We ran r2SCAN ΔSCF on r2SCAN+rVV10 geometries on a C atom (in C2H6Al; bonded to 3 H and Al; one of 2 alike) of reacted AlMe3 (split into C2H6Al (on O) and CH3 (on Ga)) on amorphous InGaZnO4 bearing 6.9 OH groups per square nanometer (coverage 0.86 per nm²) (remark: not checked against measurements; one small patch, and a learned potential made the glass; the surface is metastable, as it has a lower form; other products may be lower) and found that its core-level C 1s binding-energy shift (relative to C bonded to 3 H and Al in gaseous AlMe3) is -1.26 eV, its initial-state part of the C 1s shift (relative to C bonded to 3 H and Al in gaseous AlMe3) is -0.26 eV and its final-state (screening) part of the C 1s shift (relative to C bonded to 3 H and Al in gaseous AlMe3) is -1.00 eV.
When bis(ethylcyclopentadienyl)ruthenium adsorbed on a full inhibitor layer of butyltrihydroxysilane (bound by Si(nBu)(OH)3 + H* → SiC4H11O2* + H2O; 2.8 per nm²) on amorphous SiO2 surface bearing 4.1 OH groups per nm² (1.45 nm² cell, gas at 10 Pa) is calculated with transition-state theory on ωB97M-V//r2SCAN+rVV10 (remark: not checked against measurements; one patch of a glass that a learned potential made; the slab has a lower form; with estimated vibrations), the log10 of the equilibrium fractional coverage by the intact molecule, ignoring reactions (250 °C) is -5.1.